First-principles data

With ωB97M-V//ωB97X-D3(BJ), we obtain for gaseous Si(OMe)3(acac) (name: (acetylacetonato)trimethoxysilane) a C 2p character of the orbital vacated on vertical ionization of 48 %, an O 2p character of the orbital vacated on vertical ionization of 45 %, a H 1s character of the orbital vacated on vertical ionization of 4 % and a root-mean-square radius of the orbital emptied on vertical ionisation of 2.3 angstrom.